## Pt₂NbAl (space group No. 123)
PET-OMAD-S (machine-learned potential) results
second-order elastic constant C44: 125.3 GPa
ν_VRH: 0.325
longitudinal wave velocity of the polycrystalline aggregate: 4.820 km s⁻¹
vt (polycrystal): 2.454 km s⁻¹
elastic Debye temperature θD: 332.2 K

## Pt₂RhTa₃ (space group No. 123)
PET-OMat-S (machine-learned potential) results
second-order elastic constant C44: 126.5 GPa
ν_VRH: 0.314
longitudinal wave velocity of the polycrystalline aggregate: 4.504 km s⁻¹
vt (polycrystal): 2.348 km s⁻¹
elastic Debye temperature θD: 308.8 K